Calculated properties

| compound | system | measured | functional | electron affinity [eV] |
|---|---|---|---|---|
| α-copper indium diselenide | (110) face, film 4.2 angstroms in thickness | CuInSe2 (chalcopyrite, I-42d): electron affinity 4.58 eV (300 K) | LDA | 4.2 |